Simulation summary

ScAsTe [P4/nmm], (100) surface, 5.8 Å film
functional: HSE12s+SOC
calculated band gap: 0.0 eV

Ti2NbSb [P4/mmm]
functional: PBEsol
bulk modulus: 140 GPa

triclinic magnesium vanadium oxide MgV4O10 [P-1]
functional: PBEsol+DMFT
largest lasting moment of a d shell in the paramagnet: 0.952 μB
largest instantaneous moment of a d shell: 1.567 μB

In2Ga6Se7S [Cm], sheet, 2 layers
functional: HSE06+D3
remark: doubtful
electron affinity: 3.7 eV

orthorhombic intermetallic LaRhAl2 [Cmcm]
functional: HSE06
remark: doubtful: it includes the strain energy of another functional's geometry
formation energy: -0.9 eV per atom

tetragonal intermetallic ZrNbGa(1 0 0) [P4/nmm], 3.8 Å thick film
functional: HSE06
density of states within about 0.2 eV of the Fermi level: 0.982 states/eV per atom

Sc5Sb4Se [Immm], neutral Se-on-Sb antisite (site 2 of 2), 30-atom cell
functional: r2SCAN
density of states within about 0.4 eV of the Fermi level: 0.346 states/eV per atom

monoclinic lanthanum tin lead oxide La4SnPbO10 [P2/m]
functional: PBEsol
bulk modulus: 152 GPa